Q: What does HSE06+D3(BJ) give for a two-dimensional crystal of Ni3GeTe2 in P63/mmc, No. 194 (1-layer)?
A: The average DOS within approximately ±0.2 eV of the Fermi level is 0.392 states/eV per atom.

Q: What does r2SCAN give for the (110) face of Ge2C in I41/amd, No. 141 (14.7 Å thick)?
A: The average DOS within approximately ±0.2 eV of the Fermi level is 0.204 states/eV per atom.

Task: estimate the N12 result for the (100) surface of YPtAg2 in I4/mmm (8.0 Å film).
Answer: average DOS within approximately ±0.2 eV of the Fermi level 0.525 states/eV per atom

Q: What does PBEsol give for the (101) surface of PtAu4 in I4/m (10.3 Å film)?
A: The average DOS within approximately ±0.2 eV of the Fermi level is 0.347 states/eV per atom.

Q: What does HSE12s give for the (110) face of Zr4CoAg in P4/mmm, No. 123 (6.8 Å thick)?
A: The average DOS within approximately ±0.2 eV of the Fermi level is 0.594 states/eV per atom and the maximum atom-resolved spin moment is 1.934 Bohr magnetons.

Q: What does HSEsol give for the (11-20) surface of Ca4Ag2ZnGa in R-3m (12.8 Å film)?
A: The average DOS within approximately ±0.2 eV of the Fermi level is 0.511 states/eV per atom.

Q: What does optB86b-vdW give for a two-dimensional crystal of Bi3S4 in R-3m, No. 166 (1-layer)?
A: The average DOS within approximately ±0.2 eV of the Fermi level is 0.310 states/eV per atom.

Q: What does MS-B86bl give for Ge2Si3C5 in Imm2, No. 44?
A: The average DOS within approximately ±0.2 eV of the Fermi level is 0.136 states/eV per atom.

Q: What does r2SCAN+SOC give for the (10-10) face of YZrP2 in R-3m, No. 166 (11.0 Å thick)?
A: The average DOS within approximately ±0.2 eV of the Fermi level is 0.489 states/eV per atom.

Q: What does LDA give for the (110) surface of Pd5Ni in P4/mmm (7.7 Å film)?
A: The average DOS within approximately ±0.2 eV of the Fermi level is 1.930 states/eV per atom, the degree of spin polarisation around EF is -35.03 % and the maximum atom-resolved spin moment is 0.882 Bohr magnetons.

Task: estimate the PBEsol result for a (001)-cut slab of WCr (roughly 13 Å in thickness, a {110} face of the cubic parent, outermost chromium substituted with vanadium).
Answer: average DOS within approximately ±0.2 eV of the Fermi level 0.830 states/eV per atom

Q: What does HISS+SOC give for the (110) face of AuNiSb in F-43m, No. 216 (10.6 Å thick) (remark: doubtful)?
A: The average DOS within approximately ±0.2 eV of the Fermi level is 0.441 states/eV per atom.

Task: estimate the optB88-vdW result for the (11-20) face of Ti2NbAl3 in P-3m1, No. 164 (9.0 Å thick).
Answer: average DOS within approximately ±0.2 eV of the Fermi level 0.878 states/eV per atom

Task: estimate the PBEsol result for NbPd3Zn2 in P4/mmm, No. 123.
Answer: average DOS within approximately ±0.2 eV of the Fermi level 0.394 states/eV per atom, arithmetic mean of the Voigt and Reuss shear moduli 72.88 GPa, E_VRH 193.0 GPa, stiffness matrix element C11 296.5 GPa, stiffness matrix element C12 100.1 GPa and stiffness matrix element C13 157.9 GPa

Task: estimate the LDA result for Mg2TiAu3 in P4/mmm, No. 123.
Answer: average DOS within approximately ±0.2 eV of the Fermi level 0.590 states/eV per atom, degree of spin polarisation around EF 8.42 % and maximum atom-resolved spin moment 0.653 Bohr magnetons

Task: estimate the HSEsol result for a (110)-cut slab of Co2ZnSi (around 11 Å in thickness, indices relative to the ordered structure's axes, outermost Co exchanged for Fe).
Answer: average DOS within approximately ±0.2 eV of the Fermi level 0.274 states/eV per atom, degree of spin polarisation around EF 10.39 % and maximum atom-resolved spin moment 2.688 Bohr magnetons

Task: estimate the PBEsol result for the (0001) surface of Au3Al2 in R-3m (10.3 Å film).
Answer: average DOS within approximately ±0.2 eV of the Fermi level 0.275 states/eV per atom

Task: estimate the HSEsol result for Mn3Si4 in I4/mmm, No. 139.
Answer: average DOS within approximately ±0.2 eV of the Fermi level 0.208 states/eV per atom, degree of spin polarisation around EF -71.89 % and maximum atom-resolved spin moment 1.232 Bohr magnetons

Task: estimate the PBEsol result for the (110) face of Ta4Ru3Al in P4/mmm, No. 123 (6.3 Å thick).
Answer: average DOS within approximately ±0.2 eV of the Fermi level 0.637 states/eV per atom

Task: estimate the r2SCAN-L result for the (11-20) face of TaSnSe2 in P-6m2, No. 187 (10.2 Å thick) (remark: doubtful).
Answer: average DOS within approximately ±0.2 eV of the Fermi level 0.421 states/eV per atom

Task: estimate the r2SCAN+rVV10 result for the (110) surface of MgTiCuIn in P4mm (6.4 Å film).
Answer: average DOS within approximately ±0.2 eV of the Fermi level 0.915 states/eV per atom

Task: estimate the LDA result for the (100) face of RuRh2Pt in I4/mmm, No. 139 (3.8 Å thick).
Answer: average DOS within approximately ±0.2 eV of the Fermi level 1.900 states/eV per atom

Task: estimate the TM result for the (11-20) face of HfZr2NbN4 in R3m, No. 160 (4.8 Å thick).
Answer: average DOS within approximately ±0.2 eV of the Fermi level 0.529 states/eV per atom

Task: estimate the HSE06 result for Mg2Y3 in P4/mmm, No. 123.
Answer: average DOS within approximately ±0.2 eV of the Fermi level 0.966 states/eV per atom

Task: estimate the vdW-DF3-opt2 result for a two-dimensional crystal of TaMoS4 in Pmma, No. 51 (1-layer).
Answer: average DOS within approximately ±0.2 eV of the Fermi level 0.464 states/eV per atom

Task: estimate the PBEsol result for the (10-10) face of CaScSe2 in R-3m, No. 166 (5.7 Å thick).
Answer: average DOS within approximately ±0.2 eV of the Fermi level 0.865 states/eV per atom

Task: estimate the LDA result for the (110) face of ScNbRuRh in F-43m, No. 216 (11.2 Å thick).
Answer: average DOS within approximately ±0.2 eV of the Fermi level 0.742 states/eV per atom

Q: What does r2SCAN+rVV10 give for the (110) surface of MgNbCo2 in Fm-3m (8.4 Å film)?
A: The average DOS within approximately ±0.2 eV of the Fermi level is 0.621 states/eV per atom, the degree of spin polarisation around EF is 3.29 % and the maximum atom-resolved spin moment is 1.337 Bohr magnetons.

Q: What does r2SCAN+rVV10 give for the (110) face of NiCu3 in P4/mmm, No. 123 (3.5 Å thick) (remark: doubtful)?
A: The average DOS within approximately ±0.2 eV of the Fermi level is 0.615 states/eV per atom.

Q: What does WC give for the (10-11) surface of RuIr2Si2 in P-3m1 (11.4 Å film)?
A: The average DOS within approximately ±0.2 eV of the Fermi level is 0.619 states/eV per atom.

Task: estimate the LDA result for Ir2Co3 in I4/mmm.
Answer: average DOS within approximately ±0.2 eV of the Fermi level 1.228 states/eV per atom, degree of spin polarisation around EF -24.44 % and maximum atom-resolved spin moment 1.603 Bohr magnetons

Q: What does PBEsol give for the (11-20) face of Cu6Al in R-3m, No. 166 (5.2 Å thick)?
A: The average DOS within approximately ±0.2 eV of the Fermi level is 0.388 states/eV per atom.